First-principles data

Crystal  Symmetry  Theory  Energy of formation [eV/atom]
CdIn2SiO6  R3, rhombohedral  optB88-vdW  -1.94